Crystal; Space group; Method; Net moment [μB/atom]
Ba8O15; P4/nmm, No. 129; r²SCAN; 0.00
MoTi4N4; I4/m, No. 87; r²SCAN; 0.00
Ca15GaBO48Se15; P1, No. 1; r²SCANh; 0.00
Cs7SiAs7SeS14; P1; r²SCAN+rVV10; 0.00
MgSb2Te2; P-3m1, No. 164; r²SCAN+rVV10; 0.00
Mo5ULi12O24; P1, No. 1; HSE; 0.00
Zn4Pt3Ni; Cmmm, No. 65; r²SCAN; 0.00
BaLa2ZnO5; I4/mcm; r²SCAN; 0.00
NaB9As2P8; C222, No. 21; r²SCAN; 0.00
CuPd(HCO3)(NO3)3; P-1; r²SCAN+U+rVV10; 0.00
HfTaSnB3; Cmcm; r²SCAN; 0.00
Ca4Zn2As2Te3; P-3m1; r²SCAN+rVV10; 0.00
kesterite ZnCu2GeTe4; -; r²SCAN+rVV10; 0.00
tugarinovite (molybdenum dioxide); -; r²SCAN+rVV10; 0.00
Sc17SnSe18S18; P1; r²SCAN; 0.00
Al6As4S3; Cmc21; r²SCAN+rVV10; 0.00
WNbS3Cl; P3m1, No. 156; HSE06+D3; 0.00
TaZrS4; Pmc2_1, No. 26; rev-vdW-DF2; 0.00
silver(I) oxalate; P2_1/c, No. 14; r²SCAN; 0.00
HfRaN2; Pna2_1, No. 33; r²SCAN; 0.00
Al19Zn20As18P3S20; Cm, No. 8; r²SCANh; 0.00
CdCu2Ge3S8; C2, No. 5; r²SCAN; 0.00
yttrium amide; R-3, No. 148; r²SCAN; 0.00
Re5In3Rb2O20; I-4, No. 82; r²SCAN; 0.00